First-principles data

At the GGA-PBEsol level, Na2Mg2CO (R3m) shows a volume per atom of 15.4 Å3/atom.
At the GGA-PBE level, AgMo (Cmmm) (+3% uniaxial deformation along [100], cell otherwise fixed) shows a DOS near E$_{F}$ (about ±0.2 eV) of 0.722 states/eV per atom and a mean magnitude of the group velocity on the Fermi surface of 5.459 10⁵ m/s.
At the HSE level, a 2D sheet of FeTe (remark: doubtful: this k-mesh is coarse for a metal) shows a work function of 4.89 eV.
According to GGA-PBE, ordered WSe$_{0.75}$Te$_{1.25}$ (P3m1) (+1.6% (0001) biaxial strain, out-of-plane dimension fixed) has a CBM effective mass of 0.52 mₑ.
According to LAK, NiPtPdMn (Pmmm) has a Fermi-level density of states of 0.433 states/eV per atom, a mean magnitude of the group velocity on the Fermi surface of 5.147 10⁵ m/s, an electron spin polarization in an energy window around E$_{F}$ of -36.38 % and a max. atomic spin moment m$_{s}$ of 3.995 μB.
According to SevenNet-l3i5+D3(BJ) (machine-learned potential), ScAl3O6 (R3) has an incompressibility of 219 GPa.
According to GGA-PBE, VWO$_{4}$ (Pmn2$_{1}$) has a DOS near E$_{F}$ (about ±0.4 eV) of 0.440 states/eV per atom, an electron spin polarization in an energy window around E$_{F}$ of 37.20 % and a max. atomic spin moment m$_{s}$ of 1.540 μB.
According to PET-OMat-S (machine-learned potential), YSc6AlN8 (C2/m) has an incompressibility of 189 GPa.
According to GGA-PBE, Li2SnWSe6 (R3) (remark: doubtful: it includes the strain energy of another functional's geometry) has a ΔH$_{f}$ of -0.49 eV/atom.
According to MEAM (force field), Co$_{2}$Mn (P$\bar{3}$m1) (remark: without LO-TO splitting) has a top zone-centre optical mode of 237 cm^-1.
At the GGA-PBEsol level, OsMg$_{2}$H$_{6}$ (Fm$\bar{3}$m) shows a lowest q = 0 optical phonon frequency ν$_{opt}$ (minus sign if imaginary) of 180.6 cm^-1 and an average high-frequency dielectric constant of 5.216.
At the EAM (force field) level, Cu$_{2}$NiCo (P4mm) shows a c$_{44}$ of 92.96 GPa, a Hill-averaged Poisson ratio of 0.298, an aggregate compressional wave velocity V$_{P}$ of 5.005 km/s, a polycrystalline transverse sound velocity of 2.686 km/s and a Debye temperature from elastic constants of 396.3 K.